First-principles data

Compound  System  Method  Remark  Computed average energy of the P s in-gap band measured from the valence-band maximum [eV]  Computed P s gap-state band bottom, measured from the valence-band maximum [eV]  Computed upper band edge of the P s-derived gap state, measured from the VBM [eV]  P s gap-state filling [%]  P-atom weight of the P s gap level [%]
InGaZnO4 (R3m) with P on 11.1% of the In sites (1.4×10²¹ cm⁻³)  crystal with Ga and Zn in separate layers, periodic array of neutral dopants, at the undoped r2SCAN lattice, site symmetry m, no spin-orbit coupling  LAK on r2SCAN geometries  not checked against measurements; another form is close in energy, and other methods may prefer it  1.11  0.87  1.17  100  32
β-Ga₂O₃ (C2/m) with substitutional P_Ga at a concentration of 1.6×10²¹ cm⁻³ (4.17% of Ga sites)  periodic array of neutral dopants, site beside 4 O, at the undoped r2SCAN lattice, site symmetry m, no spin-orbit coupling  TASK on r2SCAN geometries  not checked against measurements; another form is close in energy, and other methods may prefer it  2.85  2.69  2.90  100  35